DFT results

1. germanous oxide (No. 36), at a pressure of 1 GPa: GLLB-SC hole eff. mass (directional harmonic avg.) 1.278 mₑ
2. K4ZnAsP (R3m), +1.5% uniaxial strain along [11-20]: r2SCAN meta-GGA (remark: doubtful) hole eff. mass (directional harmonic avg.) 2.366 mₑ
3. Bi2S3, sheet, -2% biaxial strain in its plane: SCAN hole eff. mass (directional harmonic avg.) 0.522 mₑ
4. scandium gallium aluminum oxide (Sc2GaAlO6) (No. 146): DFT-LDA hole eff. mass (directional harmonic avg.) 1.792 mₑ
5. cesium silver fluoride (CsAgF2) (No. 166): PW91 (remark: doubtful) hole eff. mass (directional harmonic avg.) 2.667 mₑ
6. AsNbO4 (No. 33): DFT (PBE) (remark: doubtful) hole eff. mass (directional harmonic avg.) 2.656 mₑ
7. thallium monofluoride (No. 221): DFT-LDA hole eff. mass (directional harmonic avg.) 0.168 mₑ
8. hafnium platinum silicide (HfPtSi) (No. 216): r2SCAN meta-GGA hole eff. mass (directional harmonic avg.) 0.402 mₑ, isotropic shear modulus μ (Hill approximation) 72.90 GPa, modulus of elasticity (Hill average) 191.9 GPa, C11 246.9 GPa, C12 137.6 GPa
9. gadolinium gallium aluminum oxide (GdGa2AlO6) (No. 8): DFT (PBEsol) (remark: doubtful) hole eff. mass (directional harmonic avg.) 2.304 mₑ
10. ScGaN2 (R-3m): revPBE hole eff. mass (directional harmonic avg.) 0.637 mₑ
11. Sc2GaAlN4 (Imm2), +1% uniaxial strain along [010]: DFT (PBEsol) hole eff. mass (directional harmonic avg.) 0.331 mₑ, strain energy 0.897 meV atom⁻¹, uniaxial stress σ (positive in tension) 2.817 GPa
12. chromium phosphorus tetrasulfide (No. 12), -0.75% isotropic strain within the (001) plane: DFT-LDA (remark: doubtful) hole eff. mass (directional harmonic avg.) 1.001 mₑ
13. lead titanium zirconium oxide (Pb3TiZr2O9) (No. 65), at a pressure of 3 GPa: r2SCAN meta-GGA (remark: doubtful) hole eff. mass (directional harmonic avg.) 0.512 mₑ
14. CdAl2Se2Te2 (No. 5), -1.5% isotropic strain within the (001) plane: PW91 hole eff. mass (directional harmonic avg.) 0.312 mₑ
15. InGaPSb (No. 160), at a pressure of 3 GPa: DFT (PBE) (remark: doubtful: the gap is so narrow that the bands may be inverted) hole eff. mass (directional harmonic avg.) 0.083 mₑ
16. magnesium cadmium mercury telluride (MgCd2HgTe4) (No. 6), -1.5% [010] uniaxial strain: DFT (PBEsol) hole eff. mass (directional harmonic avg.) 0.149 mₑ, strain energy 1.000 meV atom⁻¹, uniaxial stress σ (positive in tension) -0.594 GPa